Calculated properties

Task: estimate the r2SCAN result for CaHfGeO5 (space group C2/c) (remark: has imaginary modes).
Answer: min. phonon freq. (imag. as negative) -38 cm⁻¹ and highest lattice vibrational frequency 877 cm⁻¹

Task: estimate the r2SCAN result for TmP5 (space group P21/m) (calculated at 300 K).
Answer: lattice thermal conductivity 7.6 W m⁻¹ K⁻¹, monoisotopic lattice thermal conductivity 7.6 W m⁻¹ K⁻¹, lattice thermal conductivity of a polycrystal with 100 nm grains 4.1 W m⁻¹ K⁻¹, lattice thermal diffusivity 4.3 mm²/s, volumetric heat capacity at constant volume 1.77 MJ/(m³ K) and specific-heat-weighted anharmonic phonon linewidth in percent of frequency 0.92

Q: What does r2SCAN+rVV10 give for ordered Cd0.75Zn0.25Se (space group P-43m)?
A: The root-mean-square displacement of Cd along one axis at 298 K is 0.143 Å, the root-mean-square displacement of Zn along one axis at 298 K is 0.133 Å and the root-mean-square displacement of Se along one axis at 298 K is 0.123 Å.

Task: estimate the r2SCAN result for wurtzite LaN.
Answer: effective LO phonon energy ħω_LO 65 meV

Task: estimate the r2SCAN+rVV10 and r2SCAN result for ordered MoTe1.5Se0.5 (space group P3m1).
Answer: frequency of the strongest Raman-active phonon 176 cm⁻¹, area percentage of the strongest Raman peak 53, Raman efficiency dS/dΩ of the most intense line 6200 ×10⁻⁹ per cm per sr, total Raman scattering efficiency 12000 ×10⁻⁹ per cm per sr and orientationally averaged clamped-ion permittivity 15.11

Task: estimate the r2SCAN+U and HSE06 result for NiCr2O4 (space group I41/amd).
Answer: ion-clamped dielectric constant 4.69, ionic part of the relative permittivity 4.75, refractive index (RI) 2.16, birefringence Δn 0.017, sub-bandgap reflectance 0.135 and electronic part of the polarisability (α_el) 9.51 Å³ per formula unit

Task: estimate the r2SCAN + spin-orbit coupling result for CdAl4Sb4S (space group R3m) (remark: The undoped crystal's own electrons and holes change the coefficient by 10 μV/K or more up to 10¹⁸ per cm³ at 900 K, and the second set's often at heavier doping and lower temperature too. Those values hang on the gap, and on giving electrons and holes the same relaxation time. r2SCAN usually makes a gap too narrow. HSE06 gives these bands a gap of 1.14 eV).
Answer: intrinsic conductivity per unit relaxation time (σ/τ) at T = 600 K 0.00076 ×10¹⁸ per Ω m s and intrinsic conductivity per unit relaxation time (σ/τ) at T = 900 K 0.019 ×10¹⁸ per Ω m s

Task: estimate the r2SCAN+rVV10 result for BaCa2Se3 (space group P-3m1) (calculated at 300 K).
Answer: median free path of the heat carriers 22 nm, thermal-conductivity-weighted median phonon group velocity 1.9 km/s and thermal-conductivity-weighted median phonon lifetime 12 ps

Task: estimate the HSE06 + spin-orbit coupling result for free carriers (electrons) in triclinic Na4P4O12·4H2O.
Answer: peak thermoelectric power factor per relaxation time at 300 K 3.1 ×10¹⁰ W/(m K² s), peak thermoelectric power factor per relaxation time at 600 K 8.5 ×10¹⁰ W/(m K² s) and peak thermoelectric power factor per relaxation time at 900 K 15 ×10¹⁰ W/(m K² s)

Task: estimate the r2SCAN+U result for MgFeSn2O6 (space group P1) (calculated at 300 K).
Answer: lattice thermal conductivity 9.0 W m⁻¹ K⁻¹, monoisotopic lattice thermal conductivity 9.1 W m⁻¹ K⁻¹, lattice thermal conductivity of a polycrystal with 100 nm grains 5.0 W m⁻¹ K⁻¹, lattice thermal diffusivity 3.3 mm²/s, volumetric heat capacity at constant volume 2.76 MJ/(m³ K) and specific-heat-weighted anharmonic phonon linewidth in percent of frequency 1.6

Q: What does PBEsol give for ZnMn2Te4 (space group Fd-3m)?
A: The electron-phonon mass enhancement parameter λ of minority-spin carriers is 0.25 and the transport e-ph coupling strength of minority-spin electrons is 0.28.

Q: What does r2SCAN+U and HSE06 give for BaCoTeO6 (space group C2)?
A: The static dielectric constant is 11.6.

Task: estimate the r2SCAN+rVV10 result for Al5Sb3Te3 (space group Pmm2) (calculated at 600 K).
Answer: third-order force as a percentage of the second-order force for classical thermal displacements 25, Γ_4ph as a percentage of Γ_total for heat-carrying phonons 29 and coherences' conductivity κ_C as a percentage of total lattice thermal conductivity 3

Task: estimate the r2SCAN+U+rVV10 result for MoBr3 (space group P63/mcm) (calculated at 300 K).
Answer: median speed of the phonons responsible for heat conduction along the hardest heat-flow direction 0.89 km/s and κ-weighted median phonon lifetime for transport along the least conductive direction 11 ps

Q: What does HSE06 + spin-orbit coupling give for free carriers (electrons) in ordered Cd0.75Zn0.25Te (space group I-42m)?
A: The thermoelectric power at 600 K and a carrier density of 1e+18 cm⁻³ is -298 μV/K and the thermoelectric power at 600 K and a carrier density of 1e+19 cm⁻³ is -128 μV/K.

Task: estimate the r2SCAN result for Föppl-structure Li2O2.
Answer: frequency of the strongest Raman-active phonon 835 cm⁻¹, area percentage of the strongest Raman peak 80, Raman efficiency dS/dΩ of the most intense line 1000 ×10⁻⁹ per cm per sr, total Raman scattering efficiency 1300 ×10⁻⁹ per cm per sr and orientationally averaged clamped-ion permittivity 2.88